DFT results

Compound  Symmetry  Method  Result
tetragonal ScH$_{2}$F  No. 123  PBEsol  CBM effective mass 0.94 m_0
tetragonal BaCo$_{2}$As$_{2}$  No. 139  LAK  magnetization M 0.23 Bohr magnetons per atom